rev-vdW-DF2 gives Pt(CH2CHCH)(ads) on Pt(111) a Bader charge on the adsorbate (net) of 0.09 e, a ΔΦ upon adsorption (1 adsorbate per 1.29 nm²) of -0.72 eV and a highest-frequency harmonic mode of the adsorbate of 3048 cm-1.
r2SCAN+rVV10 predicts that the XeF2 adsorption complex on OH-covered amorphous SiO2, with 4.1 OH groups/nm² (non-dissociative adsorption, θ = 0.69 nm⁻²) (remark: one small patch, and a learned potential made the glass; the surface is metastable, as it has a lower form; at best metastable, as a reacted form is lower in r2SCAN+rVV10) has a Bader charge on the adsorbate (net, positive for electron loss) of 0.00 e and a vacuum level shift ΔE_vac due to adsorption of -0.04 eV.